Simulation summary

When Y2SiS5 (space group P21/c, monoclinic) is calculated with HSE06, the calculated VBM–CBM gap is 3.33 eV.

We ran r²SCAN+rVV10 on C5H5N2NaO4 (space group P-1, triclinic) and found that its mean Na Bader volume is 8.4 Å3, its mean C Bader volume is 9.3 Å3, its mean O Bader volume is 17.1 Å3, its mean N Bader volume is 14.1 Å3 and its mean H Bader volume is 4.2 Å3.

We ran r²SCAN+rVV10 on 99Ru Mössbauer spectroscopy of Y5Ru2Te2 (space group Cmce, orthorhombic) and found that its Ru Mössbauer isomer shift with respect to ruthenium metal is 0.18 mm/s, its Mössbauer quadrupole coupling of ruthenium is 0.22 mm/s, its main component V_zz of the EFG tensor at Ru is 2.84 ×10²¹ V/m² and its Ru quadrupolar asymmetry parameter η_Q is 0.22.

We ran r²SCAN on Hf4Mn2In5 (space group P2/m, monoclinic) and found that its μ_Mn is 2.83 μB.

When CuZnAl (space group Imm2, orthorhombic) is calculated with r²SCAN, the resistivity × MFP, worst axis is 25.4 ×10⁻¹⁶ Ω m².

We ran r²SCAN+rVV10 on CoCrSe2 (space group Pmm2, orthorhombic) and found that its d ln M/d ln V is 0.35 and its bulk modulus is 25.8 GPa.

When V3NiP4 (space group Pm) is calculated with r²SCAN, the mean V Bader volume is 9.4 Å3, the mean Ni Bader volume is 10.5 Å3 and the mean P Bader volume is 16.8 Å3.

We ran r²SCAN+rVV10 on SrEuI4 (space group P2/m) and found that its m_h* (∥ b) is 15 m_0.

When BaMgZn4Al2 (space group R-3m, rhombohedral) is calculated with r²SCAN, the real part ε_1 of the complex permittivity for 633 nm light is -6.5 and the ε_2 at 633 nm is 27.

When SrScPd2Al4 (space group Amm2, orthorhombic) is calculated with r²SCAN, the colour parameter L* is 78, the CIELAB a* is 0.00, the b* coordinate in CIELAB colour space is 0.00 and the chroma in the CIE L*a*b* colour space is 0.00.

When ZrCrAl (space group Imma, orthorhombic) is calculated with r²SCAN, the resistivity × MFP, worst axis is 39.5 ×10⁻¹⁶ Ω m² and the spin polarisation of the current is -5 %.

When BaNd2FeS5 (space group I4/mcm, tetragonal) is calculated with r²SCAN, the n(Ba 5p) per atom summed over filled states is 6.0, the DOS-weighted average of E − E_VBM over occupied Ba 5p states is -13.48 eV, the n(Nd 5d) per atom summed over filled states is 1.9, the n(Fe 3d) per atom summed over filled states is 6.4, the DOS-weighted average of E − E_VBM over occupied Fe 3d states is -3.68 eV and the n(S 3p) per atom summed over filled states is 4.9.

We ran r²SCAN on Mg2IrGe2 (space group P4/mbm, tetragonal) and found that its resistivity × MFP, worst axis is 36.3 ×10⁻¹⁶ Ω m².

When C14H13N2O6V (space group P-1, triclinic) is calculated with r²SCAN+rVV10, the average Bader charge of N is -0.85 e, the average Bader charge of H is 0.07 e, the average Bader charge of V is 2.26 e, the average Bader charge of C is 0.36 e and the average Bader charge of O is -1.08 e.

We ran GW (G0W0@r²SCAN) on orthorhombic NbO(PO4) (space group Pnma) and found that its calculated min. direct gap is 4.33 eV, its Z factor at the valence band edge is 0.74, its quasiparticle weight at the conduction band minimum is 0.78, its calculated band-gap energy (incl. SOC) is 4.29 eV and its calculated direct band gap with SOC is 4.32 eV.

We ran r²SCAN on CaCo2 (space group Fd-3m, cubic) and found that its shortest Co–Co bond length is 2.55 Å and its shortest Ca–Co bond length is 2.99 Å.

We ran r²SCAN on V2Rh3Cu (space group P2/m, monoclinic) and found that its magnetic moment per atom is 0.00 Bohr magnetons per atom.

When Zr5MnSb2 (space group I4/mcm) is calculated with r²SCAN, the n(Zr 4d) per atom summed over filled states is 3.2, the barycentre of the filled part of the Zr 4d band referenced to the Fermi energy is -1.64 eV, the n(Mn 3d) per atom summed over filled states is 5.5, the barycentre of the filled part of the Mn 3d band referenced to the Fermi energy is -2.88 eV, the n(Sb 5s) per atom summed over filled states is 1.5 and the barycentre of the filled part of the Sb 5s band referenced to the Fermi energy is -10.22 eV.

We ran r²SCAN on Sc3Rh2Al (space group P4/mmm, tetragonal) and found that its bulk modulus is 116 GPa.

We ran r²SCAN on CaIrIn3 (space group Pnma, orthorhombic) and found that its density of electronic states at ε_F is 0.49 per eV per atom.

When C12H15NO2 (space group P21) is calculated with r²SCAN+rVV10, the m_e*[010] is 2.6 m_0, the effective electron mass at 4° to the a direction is 4.1 m_0 and the electron effective mass at 4° from c* is 17 m_0.

When Y5ZnSi2 (space group I4/mcm, tetragonal) is calculated with r²SCAN, the mean Y Bader volume is 19.6 Å3, the mean Zn Bader volume is 40.9 Å3 and the mean Si Bader volume is 30.8 Å3.

We ran r²SCAN+rVV10 shifted to the HSE06 gap on CsAuTe3 (space group C2/c) and found that its long-wavelength index of refraction is 3.24, its high-frequency dielectric constant is 10.5, its index of refraction n for 589 nm light is 3.48, its long-wavelength refractive-index anisotropy is 1.241, its 589 nm birefringence is 0.351 and its photon energy hν at the 1 per micron onset of direct absorption is 1.41 eV.

When HfZrC (space group P3m1, trigonal) is calculated with r²SCAN, the density of states at the Fermi level with spin-orbit coupling is 0.55 per eV per atom and the cohesive energy including spin-orbit coupling is 7.12 eV/atom.